* wurtzite BeO with 41.7% Mg on the cation sublattice, fully relaxed, single Be₂₈Mg₂₀O₄₈ SQS: DFT (LDA) (remark: not checked against measurements) longitudinal sound speed along c at open circuit 9.48 km/s
* wurtzite ZnO with 25% Ca on the cation sublattice, (0001) film, 0% epitaxial strain, one Zn₃₆Ca₁₂O₄₈ SQS supercell: DFT (LDA) (remark: not checked against measurements) longitudinal sound speed along c at open circuit 5.96 km/s